Calculations on a surface Mo atom (bonded to 10 Mo, and to 3 O of the adsorbate; 0.1 Å below the adsorbate-free surface's top heavy atom) beside intact adsorbed RuO4 on bare Mo(110) (coverage 0.89 per nm²) with PBEsol ΔSCF on r2SCAN+rVV10 geometries (remark: its lab check passed, but had no case like this; partly dissociated, with a bond stretched by over 18%; at best metastable, as a reacted form is lower) yield a Mo 3d5/2 binding energy (referenced to the Fermi level, calibrated to one measured line) of 228.14 eV and a binding energy offset of the molybdenum 3d5/2 photoemission peak from the substrate's own peak of 0.25 eV.